Task: estimate the PBE0 result for K3H2F (space group I4/mmm, No. 139).
Answer: calculated largest gap near EF 5.852 eV and calculated occupied-unoccupied gap 5.852 eV

Q: What does DFT-r2SCAN give for Na_Sr in Sr2OsO6 (space group P-3, No. 147) (1 in 6)?
A: The total spin moment per cell is 1 μB and the largest on-site spin moment is 0.195 μB.

Task: estimate the DFT-PBEsol result for V_C^0 (site 2 of 2) in Si5C3 (space group I-42m, No. 121) (40-atom cell).
Answer: calculated occupied-unoccupied gap 0.040 eV

Task: estimate the r²SCAN+D3(BJ) result for Sn2S3Se (space group P3m1).
Answer: calculated largest gap near EF 1.022 eV and calculated occupied-unoccupied gap 1.022 eV

Task: estimate the DFT-HSE06 result for a FeBi2HfO6(010) slab (space group P2_1/c, No. 14) (9.0 Å film).
Answer: largest on-site spin moment 3.573 μB

Q: What does PBEsol+D3(BJ) give for an In2PAs(110) slab (space group P4/mmm, No. 123) (8.3 Å film) (remark: doubtful: it includes the strain energy of another functional's geometry)?
A: The surface energy is 0.89 J/m².

Q: What does r²SCAN+SOC give for a Co2PdNi(11-20) slab (space group P-6m2, No. 187) (3.8 Å film)?
A: The work function Φ is 4.47 eV.

Q: What does DFT (LDA) give for B_i^0 in Hf5IrNi2 (space group Fmmm, No. 69) (32-atom cell)?
A: The electronic density of states near the Fermi level (within about 0.4 eV) is 0.917 states/eV per atom.

Task: estimate the rSCAN result for a neutral O interstitial in MoRh2Al (space group P4/mmm) (32-atom cell).
Answer: electronic density of states near the Fermi level (within about 0.4 eV) 0.434 states/eV per atom

Q: What does MACE-MPA-0 (machine-learned potential) give for V_Mn^0 in Ta3Mn (space group Pm-3n, No. 223) (32-atom cell, Mn-rich)?
A: The defect formation enthalpy ΔHf is 2.82 eV.

Q: What does DFT-PBEsol give for a V3PO7(11-20) slab (space group R3m, No. 160) (8.0 Å film)?
A: The largest on-site spin moment is 1.685 μB.

Q: What does DFT-r2SCAN give for Ti_Ga^0 in Ti5Ga2C3 (space group R-3m, No. 166) (40-atom cell)?
A: The electronic density of states near the Fermi level (within about 0.4 eV) is 0.396 states/eV per atom.

Q: What does r²SCAN+rVV10 give for a two-dimensional (2D) nanosheet of 1T-CrTe2 (1 layer) (remark: doubtful: it includes the strain energy of another functional's geometry)?
A: The formation energy per atom is -0.24 eV per atom.

Task: estimate the r²SCAN+SOC result for Ge_Sn in La5AuSn2 (space group Pbam, No. 55) (1 in 8) (remark: doubtful: it includes the strain energy of another functional's geometry).
Answer: substitutional energy 0.15 eV

Q: What does mBEEF give for a neutral Zr vacancy (site 1 of 2) in Zr3V2C5 (space group R-3m) (40-atom cell)?
A: The electronic density of states near the Fermi level (within about 0.4 eV) is 0.361 states/eV per atom.

Task: estimate the DFT-HSE06 result for a CaLaAsSe(11-20) slab (space group R3m, No. 160) (6.4 Å film).
Answer: surface energy 1.07 J/m²

Q: What does DFT-PBEsol give for a Mg6In2Ga(10-10) slab (space group P-62m, No. 189) (20.8 Å film) (remark: doubtful: the k-mesh, or the interpolation on it, may be too coarse)?
A: The electronic density of states near the Fermi level (within about 0.2 eV) is 0.329 states/eV per atom.

Task: estimate the DFT-PBEsol result for an Y4AlCl5(010) slab (space group C2/m, No. 12) (5.6 Å film).
Answer: surface energy 0.71 J/m²

Q: What does DFT-r2SCAN give for Ti_V in Sr2V2O7 (space group C2/m, No. 12) (1 in 6)?
A: The total spin moment per cell is 1 μB and the largest on-site spin moment is 0.439 μB.

Task: estimate the DFT-r2SCAN result for MgGa5O8 (space group F-43m).
Answer: electronic density of states near the Fermi level (within about 0.4 eV) 0.083 states/eV per atom

Q: What does DFT-r2SCAN give for a CdHg4S5(010) slab (space group Cm, No. 8) (6.2 Å film)?
A: The surface energy is 0.32 J/m².

Task: estimate the MS1 result for a (100) thin film of Na3H2I (about 9 Å thick (on the ordered crystal's own axes), with Ag for the outermost Na).
Answer: ionization energy 5.49 eV

Q: What does rMS-RPBEl give for a Ca3IrAl3Si2(10-10) slab (space group P-62m, No. 189) (5.9 Å film)?
A: The work function Φ is 3.07 eV.

Q: What does DFT-r2SCAN give for In substituting for Bi in LaNiBi (space group P63/mmc) (1 in 12)?
A: The a is 4.520 angstrom, the c lattice constant is 16.96 angstrom, the ⟨d⟩ from the doped site to its 3 NNs is 2.554 angstrom and the relative change in mean atomic volume is -0.217 %.

Task: estimate the DFT-r2SCAN result for Hf5ZrAlAs2 (space group Amm2, No. 38).
Answer: D_calc 10.91 g/cm³, average nearest-neighbor distance 2.771 angstrom, a 3.848 angstrom, unit-cell edge length b 12.62 angstrom, c lattice constant 7.274 angstrom and mean separation ⟨d⟩ between zirconium and its 11 closest neighbors 3.023 angstrom

Q: What does DFT-r2SCAN give for Ti_Ge (site 1 of 2) in GeS2 (space group Fdd2, No. 43) (1 in 12)?
A: The calculated largest gap near EF is 1.691 eV and the calculated occupied-unoccupied gap is 1.691 eV.
Experiment gives undoped GeS2 (amorphous) an optical gap of 3.15 eV.

Task: estimate the DFT-PBEsol result for W substituting for V (site 2 of 4) in HfTa3V4C8 (space group Pm) (1 in 8).
Answer: substitutional energy 0.99 eV

Q: What does DFT (LDA) give for NaScP2O7 (space group C2, No. 5) (remark: doubtful: it includes the strain energy of another functional's geometry)?
A: The formation energy per atom is -2.94 eV per atom.

Task: estimate the DFT-r2SCAN result for V_Te^0 in HfZrCTe (space group P6_3mc, No. 186) (32-atom cell).
Answer: electronic density of states near the Fermi level (within about 0.4 eV) 0.307 states/eV per atom

Task: estimate the DFT-PBEsol result for Sr_i^0 in Sr2In7Ge (space group P-4m2, No. 115) (30-atom cell, from the pure elements).
Answer: defect formation enthalpy ΔHf 2.28 eV

Q: What does DFT-HSE06 give for a neutral S vacancy (site 4 of 4) in Pb4Sn3S4Se3 (space group Cm) (42-atom cell)?
A: The mean outward relaxation of the nearest neighbours around the defect is -0.080 angstrom and the maximum host-atom displacement is 0.190 angstrom.

Q: What does rVV10 give for Se_Te^0 (site 3 of 3) in Hf2TaSe3Te3 (space group P3m1, No. 156) (36-atom cell, from the pure elements)?
A: The defect formation enthalpy ΔHf is -0.84 eV.